First-principles data

HfTiWSi$_6$ (P2) | HSE06 hybrid DFT (remark: doubtful: it includes the strain energy of another functional's geometry) | E$_{form}$ -0.47 eV/atom
Ti$_4$IrZn (P4/mmm) | MS0 | E$_{form}$ -0.49 eV/atom
Na$_5$BrI$_4$ (I4/mmm) | PET-MAD-S 1.6 (machine-learned potential) | E$_{form}$ -1.66 eV/atom
Y$_2$AlSi$_2$ (Immm) | PET-MAD-S 1.6 (machine-learned potential) | E$_{form}$ -0.79 eV/atom
Ag$_9$Pt (P4/mmm) | PET-OMat-S (machine-learned potential) | E$_{form}$ 0.00 eV/atom
KMgAs (P4/nmm) | LAK (remark: doubtful: it includes the strain energy of another functional's geometry) | E$_{form}$ -0.77 eV/atom
Ti$_2$Au (I4/mmm) | r²SCAN+SOC | E$_{form}$ -0.40 eV/atom
Al$_7$P$_4$As$_3$ (R3) | DFT (PBEsol) | E$_{form}$ -0.52 eV/atom
BaP$_4$ (P2$_1$/c) | OFR2 (remark: doubtful: it includes the strain energy of another functional's geometry) | E$_{form}$ -0.49 eV/atom
AuIn$_5$S$_4$Se$_4$ (P$\bar{4}$2m) | r2SCAN meta-GGA | E$_{form}$ -0.63 eV/atom
Mo$_2$Rh$_3$Ni (P$\bar{6}$m2) | DFT (PBEsol) | E$_{form}$ -0.08 eV/atom
RbZnSbI$_6$ (P312) | SCAN+rVV10 | E$_{form}$ -0.90 eV/atom
Ca2HfZrGe2O10 (P-1) | DFT (PBEsol) | E$_{form}$ -2.81 eV/atom
Re$_3$Si (Pm$\bar{3}$n) | r2SCAN meta-GGA | E$_{form}$ 0.23 eV/atom [experiment: Re3Si (phase not stated): formation enthalpy = -12.6 kcal/mol (298 K)]
NbTaWMo (Cmm2) | SG4 | E$_{form}$ -0.08 eV/atom
La$_4$In$_2$O (I4/mmm) | SevenNet-0 (machine-learned potential) | E$_{form}$ -1.15 eV/atom
CoGaSn (F$\bar{4}$3m) | RPA@r²SCAN | E$_{form}$ -0.09 eV/atom
BaMgNa$_2$V$_2$O$_8$ (P$\bar{3}$) | DFT (PBEsol) | E$_{form}$ -2.60 eV/atom
La$_2$OS$_2$ (Ibam) | r2SCAN meta-GGA | E$_{form}$ -2.99 eV/atom
BaF4Sn (Amm2) | PBEsol+D3 | E$_{form}$ -3.24 eV/atom
Sc$_3$Co$_2$Ga (P4/mmm) | optB86b-vdW (remark: doubtful: it includes the strain energy of another functional's geometry) | E$_{form}$ -0.48 eV/atom
InSBr (indium sulfide bromide) (P3m1) | r²SCAN+rVV10 | E$_{form}$ -1.01 eV/atom
Cd$_4$ZnS$_4$Se (R3m) | PET-MAD-S 1.6 (machine-learned potential) | E$_{form}$ -0.84 eV/atom
Pd$_3$Te$_2$ (R32) | DFT (PBEsol) | E$_{form}$ -0.39 eV/atom
SbGa2Al2N5 (R3m) | HSE06 hybrid DFT | E$_{form}$ -0.51 eV/atom
Ta2W3Ru2 (R-3m) | r²SCAN+SOC | E$_{form}$ -0.05 eV/atom
NbPd5Zn (P4/mmm) | DFT-LDA | E$_{form}$ -0.40 eV/atom
Mg4TaNbN6 (C2) | optB88-vdW | E$_{form}$ -1.30 eV/atom
RbK2P (Fm-3m) | MACE-MPA-0 (machine-learned potential) | E$_{form}$ -0.15 eV/atom
Na$_2$CaSbH (P4/mmm) | DFT-LDA | E$_{form}$ -0.70 eV/atom
LaAlTa$_2$O$_8$ (Imm2) | r2SCAN meta-GGA | E$_{form}$ -3.18 eV/atom
NbTiSi$_4$ (C2/m) | DFT (PBEsol) | E$_{form}$ -0.51 eV/atom